First-principles data

* SiHCl3(ads) → SiCl3(ads) + H(ads) over Si-precovered (14.4 per nm²) Ru/Si-terminated RuSi(110) of the CsCl type, simulation cell of 0.97 nm² in the surface plane: harmonic transition-state theory on RPBE//rev-vdW-DF2 reactive sticking coefficient at 300 °C (log10) -14.6
* wurtzite GaN [P63mc], B on Ga's site next to In on Ga's site, charge +1, spin 1/2, about C1 symmetry, nucleus: N with 3 Ga at 1.93 Å, with the most spin: PBEsol on HSE06 geometries ¹⁴N Fermi contact hyperfine constant 19.6 MHz, ¹⁴N anisotropic hyperfine constant b (A∥ = a + 2b) 27.4 MHz, ¹⁴N NQCC 2.76 MHz, net unpaired spin inside the atomic Voronoi polyhedron 0.601 electrons
* HCN adsorbed on Ir(111) precovered with 3.9 N per nm², 1.03 nm² cell: rev-vdW-DF2 (remark: this method missed its lab check on clean surfaces) binding energy to the surface (negative if bound) -1.06 eV, weakening of adsorption relative to the clean surface (positive if weaker) 0.36 eV
* wurtzite GaN with Be on 12.5% of the cation sites and Ti on 12.5% of the cation sites, stress-free, one quasi-random Ga36Be6Ti6N48 cell, uniform polarization reversal through the layered hexagonal structure: DFT-r2SCAN (remark: the same calculation in r2SCAN+rVV10 missed its lab check; real films switch at far lower fields) homogeneous-switching coercive field from the path's steepest slope, forward 27.0 MV/cm, intrinsic coercive field from max. dE/dP along the path, backward switching 27.1 MV/cm
* alpha-quartz SiO2 [P3221], Al_Si–B_Si center, most stable configuration of each charge state: DFT-HSE06 (remark: the supercell may bias an open shell's anisotropy; not checked against measurements) change in formation energy per unit tensile biaxial strain in the (001) plane for charge state -1 with the Fermi level at the valence band maximum -1 meV/%, strain sensitivity of the defect formation energy under [100] uniaxial tensile stress, signed minimum over orientations (q = -1, Fermi level at VBM) -33 meV/%, max ∂E_form/∂ε for [100] uniaxial stress, tension positive, maximum taken over orientations, charge state q = -1, ε_F = VBM 32 meV/%
* H transfer to the surface (Si3H8* → SiH3SiHSiH3* + H*) on the Si-terminated CoSi2(111) slab with a preadsorbed Cl layer of 9.0 atoms nm⁻², simulation cell of 1.12 nm² in the surface plane: RPBE//rev-vdW-DF2 (remark: the surface itself rearranges; the layer rearranges into a higher form than its reference, and a lower one may exist; may include a further rebuilding of the surface; the reactant is unbound in this method, so this means little) transition-state energy relative to the adsorbed reactant 3.48 eV
* reaction Al(CH3CH(CH2)CH3)3* + Ni(tmeda)Cl2* → Al(CH3CH(CH2)CH3)3Cl* + Ni(tmeda)Cl* on Al-terminated Ni2Al3(10-11), tmeda: tetramethylethylenediamine: r2SCAN+rVV10//rev-vdW-DF2 (remark: the same calculation in rev-vdW-DF2 missed its lab check; the barrier may be far too high, as the path may not begin at the reactant's lowest pose; only an estimate, as no saddle converged) reaction barrier referenced to the separately adsorbed reactants 0.55 eV
* amorphous InGaZnO4 generated with a cooling rate of 3 K/ps, Ga atom (neighbours O at 1.83, 1.86, 1.88 and 1.91 Å; nearest metal Ga at 2.84 Å; 2.13 Å from the defect) at an O vacancy (charge +2; the missing O was bonded to 1 Ga and 2 Zn; nearest metals Zn at 2.1 Å, Ga at 2.1 Å, Zn at 2.9 Å, In at 2.9 Å and Ga at 3.1 Å): DFT-r2SCAN (remark: such values missed their lab check; a learned potential made the glass; includes a lasting rearrangement of the glass) ⁷¹Ga C_Q 30.2 MHz, electric field gradient asymmetry parameter 0.42